Calculated properties

Compound, Case, Method, Remark, Result
the reaction SiBrI2* → SiI2* + Br* on Si-terminated tetragonal WSi2(112), -, optB88-vdW//rev-vdW-DF2, the same calculation in rev-vdW-DF2 missed its lab check; the saddle has no imaginary mode on a rigid slab, reaction barrier measured from the adsorbed reactant 0.09 eV
reaction Ir(cod)(Cp)* → Ir(cyclo[CCHCHCHCH])(cod)* + H* on Ir(211), "cod: 1,5-cyclooctadiene", optB88-vdW//rev-vdW-DF2, the same calculation in rev-vdW-DF2 missed its lab check, reaction barrier measured from the adsorbed reactant 0.76 eV; apparent activation energy relative to the gas-phase reactant -1.48 eV
reaction Co(Cp)* → Co* + (Cp)* on Al/Co-terminated CoAl(110), -, RPBE//rev-vdW-DF2, may include the slab's own magnetism; a much lower path may exist; DFT didn't follow the whole path, reaction barrier measured from the adsorbed reactant 1.63 eV
the reaction cyclo[C(CHCH2)CHCHCHCHCH]* → cyclo[C(CHCH)CHCHCHCHCH]* + H* on Mo(321), -, optB88-vdW//rev-vdW-DF2, the same calculation in rev-vdW-DF2 missed its lab check, reaction barrier measured from the adsorbed reactant 0.97 eV; apparent activation energy relative to the gas-phase reactant -2.66 eV
surface reaction HCOOH_ads → COOH_ads + H_ads on single-crystal Ru(101̄5), -, RPBE//rev-vdW-DF2, the saddle is mainly another motion than the bond's breaking, reaction barrier measured from the adsorbed reactant 0.16 eV; apparent activation energy relative to the gas-phase reactant -0.37 eV
reaction CO* → C* + O* on Al-terminated γ-TiAl(110), -, rev-vdW-DF2, this method missed its lab check, reaction barrier measured from the adsorbed reactant 0.35 eV; apparent activation energy relative to the gas-phase reactant -1.25 eV
SiClCH₃* fragmentation step giving CH₃* + SiCl* on a CoSi(100) slab with an Co/Si mixed termination, -, rev-vdW-DF2, this method missed its lab check, reaction barrier measured from the adsorbed reactant 1.06 eV
the reaction CH3OH* → CH2OH* + H* on Si-terminated Mo5Si3(110), -, rev-vdW-DF2, this method missed its lab check, reaction barrier measured from the adsorbed reactant 0.95 eV; apparent activation energy relative to the gas-phase reactant 0.32 eV
surface reaction CH₃CH(CH₃)NC(CH₃)(O)NCH(CH₃)CH₃_ads → CH₃CH(CH₃)NC(CH₃)(O)NC(CH₃)CH₃_ads + H_ads on single-crystal Co(0001), -, RPBE//rev-vdW-DF2, -, reaction barrier measured from the adsorbed reactant 0.76 eV
"elementary step cyclo[C(CH₂CH₃)(SiH₃)CHCHCHCH]* → C5H4Et* + SiH₃* on IrSi(011) (Si termination, cell axes b < a < c)", -, optB88-vdW//rev-vdW-DF2, the same calculation in rev-vdW-DF2 missed its lab check; a much lower path may exist; it probably has a faster way to split; further bonds break past the saddle, reaction barrier measured from the adsorbed reactant 1.29 eV; apparent activation energy relative to the gas-phase reactant -0.38 eV
surface reaction SiCl₂(CH₃)₂_ads → SiCl(CH₃)₂_ads + Cl_ads on single-crystal W(110), -, RPBE//rev-vdW-DF2, "the reactant is unbound in this method, so this means little", reaction barrier measured from the adsorbed reactant 0.64 eV
reaction Ti(N(CH3)2)* → Ti* + N(CH3)2* on Si-terminated C54-TiSi2(111), -, RPBE//rev-vdW-DF2, the saddle has no imaginary mode on a rigid slab; the surface itself rearranges, reaction barrier measured from the adsorbed reactant 1.44 eV
splitting of chemisorbed CH₃C into adsorbed CH₂C and a hydrogen adatom on Si-terminated Mo₃Si(110), -, r2SCAN+rVV10//rev-vdW-DF2, the same calculation in rev-vdW-DF2 missed its lab check, reaction barrier measured from the adsorbed reactant 0.56 eV
reaction ZrCpCl* → ZrCl* + (Cp)* on Si-terminated ZrSi2(021) (axes c < a < b), -, rev-vdW-DF2, this method missed its lab check; DFT didn't follow the whole path, reaction barrier measured from the adsorbed reactant 1.75 eV
surface reaction HfH* ⟶ Hf* + H* on the Hf/N-terminated HfN(100) slab, -, r2SCAN+rVV10//rev-vdW-DF2, the same calculation in rev-vdW-DF2 missed its lab check; the program warned about an electronic state, reaction barrier measured from the adsorbed reactant 0.95 eV
dissociation of adsorbed Al(CH₃CH(CH₂)CH₃)F₂ into adsorbed Al(CH₃CH(CH₂)CH₃)F and F on Al/Rh-terminated RhAl(110), -, rev-vdW-DF2, this method missed its lab check, reaction barrier measured from the adsorbed reactant 0.67 eV; apparent activation energy relative to the gas-phase reactant -1.34 eV
bromine transfer from adsorbed TiBr₃ to the Si-terminated TiSi(210) surface (b < c < a setting) to form adsorbed TiBr₂, -, optB88-vdW//rev-vdW-DF2, the same calculation in rev-vdW-DF2 missed its lab check, reaction barrier measured from the adsorbed reactant 0.50 eV
Pt(CH₃)₂(CO)₂* → Pt(CH₃)₂(CO)* + CO* on Si-terminated PtSi(011) (b < a < c), -, optB88-vdW//rev-vdW-DF2, the same calculation in rev-vdW-DF2 missed its lab check; it probably has a faster way to split, reaction barrier measured from the adsorbed reactant 0.61 eV; apparent activation energy relative to the gas-phase reactant -0.83 eV
the reaction NH3* → NH2* + H* on Si-terminated NbSi2(10-12), -, optB88-vdW//rev-vdW-DF2, the same calculation in rev-vdW-DF2 missed its lab check, reaction barrier measured from the adsorbed reactant 1.07 eV; apparent activation energy relative to the gas-phase reactant 0.19 eV
surface reaction CCHCHCCHCHC_ads → CCHCHCCHCC_ads + H_ads on single-crystal Rh(211), -, r2SCAN+rVV10//rev-vdW-DF2, the same calculation in rev-vdW-DF2 missed its lab check; the slab's lower magnetic state isn't used, reaction barrier measured from the adsorbed reactant 1.23 eV
surface reaction OC(O)CFO_ads → CFC(O)O_ads + O_ads on single-crystal Cu(111), -, RPBE//rev-vdW-DF2, -, reaction barrier measured from the adsorbed reactant 2.97 eV
splitting of chemisorbed CH₃C(CH₂)NCHC into adsorbed CH₂C(CH₂)NCHC and a hydrogen adatom on Si-terminated NiSi₂(111), -, RPBE//rev-vdW-DF2, -, reaction barrier measured from the adsorbed reactant 0.83 eV
surface dissociation step SiI₃* + * → SiI₂* + I* on Ni/Si-terminated NiSi(111), -, r2SCAN+rVV10//rev-vdW-DF2, the same calculation in rev-vdW-DF2 missed its lab check, reaction barrier measured from the adsorbed reactant 0.05 eV
splitting of adsorbed cyclo[C(CH₂CH₃)(SiH)CHCHCHCH] into surface-bound ethylcyclopentadienyl and SiH on the nickel-terminated (100) face of δ-phase Ni₂Si (lattice constants b < a < c), -, rev-vdW-DF2, this method missed its lab check, reaction barrier measured from the adsorbed reactant 0.69 eV
Ti(NH)F₄* → Ti(HF)NF₃* on N/Ti-terminated TiN(100), -, RPBE//rev-vdW-DF2, -, reaction barrier measured from the adsorbed reactant 1.81 eV
Al(CH₃CH(CH₂)CH₃)Cl(ad) dissociation to Al(CH₃CH(CH₂)CH₃)(ad) + Cl(ad) over Al₃Sc(111) (Al/Sc termination), -, r2SCAN+rVV10//rev-vdW-DF2, the same calculation in rev-vdW-DF2 missed its lab check, reaction barrier measured from the adsorbed reactant 0.18 eV
surface reaction cyclo[CH(SiH₂)CHCHCHCH]* → (C5H5)* + SiH₂* over the Si-terminated (101̄2) plane of TaSi₂, -, rev-vdW-DF2, this method missed its lab check, reaction barrier measured from the adsorbed reactant 1.01 eV
N(CH₃)₃ transfer from adsorbed AlH(N(CH₃)₃) to the Ni(111) surface (leaving adsorbed AlH), -, rev-vdW-DF2, "this method missed its lab check; only an estimate, as no saddle converged; further bonds break past the saddle", reaction barrier measured from the adsorbed reactant 1.23 eV
decomposition of adsorbed Ta(NH₂)Br₂ to adsorbed Ta(NH)Br₂ and adsorbed H on the nitrogen-terminated (101̄1) face of ε-TaN, -, r2SCAN+rVV10//rev-vdW-DF2, the same calculation in rev-vdW-DF2 missed its lab check, reaction barrier measured from the adsorbed reactant 0.94 eV
decomposition of surface-bound SiH₃N(CH₃)₂ to SiH₂N(CH₃)₂* and H* on Ru/Si-terminated CsCl-type RuSi (110), -, r2SCAN+rVV10//rev-vdW-DF2, the same calculation in rev-vdW-DF2 missed its lab check; the saddle has no imaginary mode on a rigid slab; it probably has a faster way to split, reaction barrier measured from the adsorbed reactant 0.17 eV; apparent activation energy relative to the gas-phase reactant -2.15 eV
Mo(NH)(PF₃)₃* → MoN(PF₃)₃* + H* on the Mo/N-terminated β-Mo₂N(001) surface, -, optB88-vdW//rev-vdW-DF2, the same calculation in rev-vdW-DF2 missed its lab check, reaction barrier measured from the adsorbed reactant 1.28 eV
SiFCH₃* → SiCH₃* + F* on the Si-terminated (101̄1) surface of hexagonal MoSi₂, -, optB88-vdW//rev-vdW-DF2, the same calculation in rev-vdW-DF2 missed its lab check, reaction barrier measured from the adsorbed reactant 0.46 eV